Within optB88-vdW//rev-vdW-DF2, the reaction Ti(N(CH3)2)(NH)* → Ti(N(CH3)2)* + NH* on N/Ti-terminated TiN(100) (remark: this method puts whole depositions too far uphill) is found to have a reaction energy with each species adsorbed separately of 2.37 eV.

the surface reaction Mo(OH)* + H* → Mo* + H$_{2}$O* on the Si-terminated tetragonal MoSi$_{2}$(112) surface was studied in optB88-vdW//rev-vdW-DF2 (remark: this method puts whole depositions too far uphill), where its reaction energy with each species adsorbed separately equals 1.68 eV.

Within r2SCAN+rVV10//rev-vdW-DF2, H$_{2}$ dissociation (H$_{2}$* → 2 H*) on Rh(111) with 1.3 preadsorbed Cp ligands per nm² (slab area 1.57 × 10⁻¹⁴ cm² per cell) (remark: not checked against measurements; it may split as it lands; the slab's lower magnetic state isn't used) is found to have a reaction energy with each species adsorbed separately of -0.69 eV.

Within r2SCAN+rVV10, the etch step Cl2(g) → 2 Cl (each on 4 Cu) (Cl2 breaking its Cl-Cl bond) on adsorbate-free Cu(100) (periodic surface cell, 1.01 nm² in area) (remark: not checked against measurements) is found to have an energy change from the separated reactants to the product of -5.07 eV.

The reaction Ge-S + HF → Ge-F + H-S of one molecule with one Ge-S bond in amorphous phase of GeS$_{2}$ (one typical bond, r = 2.27 Å, θ(Ge–S–Ge) = 82°, nearest neighbors of attacked Ge: 4 S, of leaving S: 2 Ge) was studied in PBE0-D3(BJ) on r2SCAN+rVV10 geometries (remark: the same calculation in r2SCAN+rVV10 missed its lab check on reaction energies; a learned potential made the glass), where its net reaction energy E$_{rxn}$ (reference: molecule in vacuum and empty glass matrix, negative values favorable) equals -0.06 eV.

The reaction Si-C + CH3OH → Si-OCH3 + H-C of one molecule with one Si-C bond in amorphous hydrogenated silicon carbonitride (a-SiCN:H) containing 39 at.% hydrogen (Si$_{36}$N$_{22}$C$_{28}$H$_{54}$ model) (for one representative 1.87 Å Si–C bond, attacked Si coordinated by 1 N and 3 C, leaving C by 2 H and 2 Si, at 105°, 113° and 117° to the breaking bond) was studied in rev-vdW-DF2 on r2SCAN+rVV10 geometries (remark: the same calculation in r2SCAN+rVV10 missed its lab check on reaction energies; the glass is a bond-switching model), where its net reaction energy E$_{rxn}$ (reference: molecule in vacuum and empty glass matrix, negative values favorable) equals 0.34 eV.

Within rev-vdW-DF2//r2SCAN+rVV10, the reaction MoOF4 → MoF4* + O* on bare cobalt(0001) (0.84 nm² of surface per supercell) (remark: not checked against measurements; a structure isn't fully relaxed) is found to have a ΔE, separated reactants → adsorbed products of -1.13 eV.

Within optB88-vdW//rev-vdW-DF2, the Al(CH$_{3}$)F$_{2}$* → AlF$_{2}$* + CH$_{3}$* step on the Al-terminated (110) facet of γ-TiAl (remark: this method puts whole depositions too far uphill) is found to have a reaction energy with each species adsorbed separately of 0.60 eV.

The reaction Ru(dmbd)(CO)2* + H2 → RuH(CO)2(dmbd·H)* on amorphous Si3N4 with 4.3 NH2 and 4.3 NH per nm², carrying the product of Ru(dmbd)(CO)3 → Ru(dmbd)(CO)2* + CO (1.16 nm² of surface per supercell) was studied in rev-vdW-DF2//r2SCAN+rVV10 (remark: not checked against measurements; its edge-sharing tetrahedra may be unusually reactive; one patch of a glass that a learned potential made; the slab has a lower form), where its ΔE, separated reactants → adsorbed products equals 0.24 eV.

the reaction Me-amd* + HI* → HMe-amd* + I* on Ru(0001) (HMe-amd: N,N'-dimethylacetamidine, Me-amd: N,N'-dimethylacetamidinate) was studied in RPBE//rev-vdW-DF2 (remark: not checked against measurements), where its reaction energy with each species adsorbed separately equals -1.81 eV.

SiBrN(CH$_{3}$)$_{2}$* → N(CH$_{3}$)$_{2}$* + SiBr* on Si-terminated TaSi$_{2}$(10-12) was studied in optB88-vdW//rev-vdW-DF2 (remark: not checked against measurements), where its reaction energy with each species adsorbed separately equals -0.21 eV.

the reaction CHCHCHCCH* → CHCHCH* + CHC* on Si-terminated MnP-type RhSi(011) (axes b < a < c) was studied in rev-vdW-DF2 (remark: not checked against measurements), where its reaction energy with each species adsorbed separately equals 0.20 eV.

Within rev-vdW-DF2//r2SCAN+rVV10, the reaction [C2F3O2]* + HfCl4 → Cl* + [C2F3O2]HfCl3 at a full inhibitor layer of CF3COOH (bound by CF3COOH + OH* → C2O2F3* + H2O; 3.4 per nm²) on a-SiO$_{2}$ with a surface OH coverage of 4.1 per nm² (1.45 nm² of surface per supercell) (remark: not checked against measurements; one patch of a glass that a learned potential made; the slab has a lower form) is found to have a ΔE, separated reactants → adsorbed products of -0.22 eV and an overall energy change of reaction from isolated reactants to isolated products of 0.20 eV.

Within rev-vdW-DF2, the reaction Ta(CH3C(CH2)CH3)(CH3)3Cl* → Ta(CH3)3Cl* + CH3C(CH2)CH3* on Al-terminated Al3Ta(110) (remark: this method puts whole depositions too far uphill) is found to have a reaction energy with each species adsorbed separately of -1.17 eV.

the reaction CHNC* → CH* + CN* on Ni(111) was studied in RPBE//rev-vdW-DF2 (remark: not checked against measurements), where its reaction energy with each species adsorbed separately equals -0.67 eV.

Within RPBE//rev-vdW-DF2, the reaction CCH2CH2CCCH2CHC* → CH2CCCH2CHC* + CH2C* on Ir(211) (remark: not checked against measurements) is found to have a reaction energy with each species adsorbed separately of 0.16 eV.

Within ωB97M-V//r2SCAN+rVV10, the etch step HBr(g) → Br (on 1 Hf) + H (on 1 O) (HBr splitting its H-Br bond, starting over Hf and O) on hydroxylated m-HfO$_{2}$(001) (7.6 bridging OH nm⁻²) (periodic surface cell, 1.06 nm² in area) (remark: not checked against measurements) is found to have an energy change from the separated reactants to the product of -1.70 eV.

Within r2SCAN+rVV10//rev-vdW-DF2, the reaction cyclo[CCCHCHCH]* → CHCHCHCC* on Al-terminated RuAl(100) (remark: not checked against measurements) is found to have a reaction energy with each species adsorbed separately of 1.55 eV.

Within optB88-vdW//rev-vdW-DF2, the loss of one H atom from adsorbed CH₃CHC(O)CCHC to the Mo(110) surface, leaving CH₂CHC(O)CCHC* and H* (remark: not checked against measurements) is found to have a reaction energy with each species adsorbed separately of -0.44 eV.

Within optB88-vdW//rev-vdW-DF2, the reaction Al(dmap)(CH3)2* → Al(CH3)2* + dmap* on Al-terminated θ-CuAl2(001) (dmap: 1-dimethylamino-2-propoxide) (remark: this method puts whole depositions too far uphill) is found to have a reaction energy with each species adsorbed separately of 0.40 eV.

Within optB88-vdW//r2SCAN+rVV10, the reaction O-H* + MoO2(acac)2 → O-MoO(OH)(acac)2* (MoO2(acac)2 = bis(acetylacetonato)dioxomolybdenum) on amorphous TiO2 with 4.1 OH per nm² (1.46 nm² cell) (remark: not checked against measurements; one patch of a glass that a learned potential made) is found to have a ΔE, separated reactants → adsorbed products of -1.41 eV.

Within optB88-vdW//r2SCAN+rVV10, the reaction [C4H3N]H* + MoCl5 → [C4H3N]MoCl4* + HCl at a full inhibitor layer of pyrrole (bound by pyrrole → C4H4N* + ½ H2; 4.7 per nm²) on bare W(110) (1.48 nm² cell) (remark: not checked against measurements) is found to have a ΔE, separated reactants → adsorbed products of -1.12 eV.

The etch step (*Si)2SiBr2 + Br(g) → (*Si)SiBr3 + *Si• (Br• breaking the Si-Si back bond; once the site has reacted with 1 HBr) on H-terminated Si(111) with one H per top-layer Si atom (periodic surface cell, 1.15 nm² in area) was studied in rev-vdW-DF2//r2SCAN+rVV10 (remark: not checked against measurements; the path was followed in a higher electronic state; without the halogen atom's spin-orbit coupling), where its energy change from the separated reactants to the product equals -1.12 eV.

the reaction CH2NH* → CHNH* + H* on Ni/Si-terminated NiSi(111) was studied in rev-vdW-DF2 (remark: not checked against measurements), where its reaction energy with each species adsorbed separately equals 0.11 eV.

the decomposition of chemisorbed or physisorbed CH$_{3}$CCHC to surface-bound CH$_{2}$CCHC and H on Al/Ir-terminated IrAl(110) was studied in rev-vdW-DF2 (remark: not checked against measurements), where its reaction energy with each species adsorbed separately equals -0.18 eV.

the elementary step Al(CH$_{3}$CH(CH$_{2}$)CH$_{3}$)Br$_{2}$* → Br* + Al(CH$_{3}$CH(CH$_{2}$)CH$_{3}$)Br* on the Al termination of Al$_{3}$Ti(110) was studied in RPBE//rev-vdW-DF2 (remark: this method puts whole depositions too far uphill), where its reaction energy with each species adsorbed separately equals -0.05 eV.

the reaction Mo((CH3)3CNH)((CH3)3CN)(NH)* → Mo((CH3)3CN)(NH)* + (CH3)3CNH* on Mo/N-terminated β-Mo2N(001) was studied in rev-vdW-DF2 (remark: this method puts whole depositions too far uphill; the program warned about an electronic state), where its reaction energy with each species adsorbed separately equals -0.04 eV.

H atom transfer from adsorbed SiHN(CH$_{3}$)$_{2}$ to the Si-terminated CoSi$_{2}$(111) surface, leaving SiN(CH$_{3}$)$_{2}$* was studied in rev-vdW-DF2 (remark: not checked against measurements), where its reaction energy with each species adsorbed separately equals 0.03 eV.

the reaction Ni(CO)2* → Ni(CO)* + CO* on Si-terminated NiSi2(111) was studied in RPBE//rev-vdW-DF2 (remark: this method puts whole depositions too far uphill), where its reaction energy with each species adsorbed separately equals 0.41 eV.

Within rev-vdW-DF2, the reaction Co(cyclo[C(CHCH3)CHCHCHCH])(EtCp)* → Co(EtCp)* + cyclo[C(CHCH3)CHCHCHCH]* on Al/Co-terminated CoAl(110) (remark: this method puts whole depositions too far uphill) is found to have a reaction energy with each species adsorbed separately of -1.03 eV.

Within rev-vdW-DF2//r2SCAN+rVV10, the reaction H* + H* → H2(g) (recombinative desorption) at the two atoms of one dimer (Si-H and Si-H) on otherwise clean Si(001)-2×1 with one As atom in the nearest like top site not bonded to the site (slab model with a 2.36 nm² lateral cell) (remark: not checked against measurements) is found to have an E$_{rxn}$ to fully separated products of 1.87 eV, a reaction energy with products still adsorbed of 1.80 eV and an energy cost of desorbing the gaseous product from the surface of 0.07 eV.

Within optB88-vdW//rev-vdW-DF2, the reaction Al(CH3CH(CH2)CH3)Br2* → Al(CH3CH(CH2)CH3)Br* + Br* on Al/Sc-terminated Al3Sc(111) (remark: this method puts whole depositions too far uphill) is found to have a reaction energy with each species adsorbed separately of -0.14 eV.